- ordered Nb2Te0.25Se0.75 in #107: r2SCAN+D3(BJ) mass density 7.813 g/cm³, mean distance to the closest neighbouring atom 2.725 Å, unit-cell edge length a 4.807 Å, length of lattice vector c 20.38 Å, average distance between Se and its 5 nearest neighbours 2.689 Å, average distance between Te and its 5 nearest neighbours 2.887 Å
- ordered MgSe0.5Te0.5 in #166, +1% uniaxial strain along [1-100]: r2SCAN meta-GGA energy relative to the unstrained structure 0.667 meV per atom, uniaxial normal stress (compression negative) 0.927 GPa